{"formula": "germanium", "case": "Ge_{i}, at the measured lattice, charge +2", "xc": "r2SCAN", "Bader charge of Ge (one atom 0.0 Å from the defect's centre) [e]": 0.30, "Bader charge of Ge (mean over 4 atoms 2.6 Å from the defect's centre) [e]": -0.04, "Bader charge of Ge (mean over 6 atoms 2.9 Å from the defect's centre) [e]": -0.03, "Bader charge of Ge (mean over 5 atoms 4.7 Å from the defect's centre) [e]": 0.01}